First-principles data

When tetragonal N1 Ru1 Sc1 Ti2 (I4/mcm) is calculated with rSCAN, the density of states within about 0.2 eV of the Fermi energy is 0.888 states/eV per atom. When tetragonal Ag1 Hf1 Pd1 Si2 (I-4m2) is calculated with r2SCAN meta-GGA, the V/N is 16 Å³ per atom. When trigonal Al2 Au2 Ba1 Mg1 (P-3m1) is calculated with HSE06 hybrid DFT, the V/N is 23 Å³ per atom. We ran HSE06 hybrid DFT on SrPdSi3 (I4mm) and found that its density of states within about 0.2 eV of the Fermi energy is 0.281 states/eV per atom, its VRH shear modulus G is 47.85 GPa, its VRH-averaged elastic modulus E is 122.7 GPa, its C11 is 142.1 GPa, its C12 is 69.69 GPa and its C13 is 67.88 GPa.